First-principles data

Task: estimate the ωB97X-D3(BJ) result for the product complex of the gas-phase ligand exchange RhCl3 + SiH(CH3)3 → RhHCl2 + SiCl(CH3)3 (singlet).
Answer: Rh-Cl distance (bond that the reaction breaks) 2.43 Å, Rh-Cl Mayer bond order (bond that the reaction breaks) 0.43, Si-H distance (bond that the reaction breaks) 3.62 Å, Si-H Mayer bond order (bond that the reaction breaks) 0.00, Rh-H distance (bond that the reaction forms) 1.49 Å and Rh-H Mayer bond order (bond that the reaction forms) 0.96

Q: What does ωB97X-D3(BJ) give for the gas-phase adduct of RhCl3 with HBr preceding protonolysis to RhBrCl2 and HCl (total electron spin 0)?
A: The Rh-Cl distance (bond that the reaction breaks) is 2.20 Å, the Rh-Cl Mayer bond order (bond that the reaction breaks) is 1.01, the H-Br distance (bond that the reaction breaks) is 1.43 Å, the H-Br Mayer bond order (bond that the reaction breaks) is 0.93, the Rh-Br distance (bond that the reaction forms) is 2.59 Å and the Rh-Br Mayer bond order (bond that the reaction forms) is 0.45.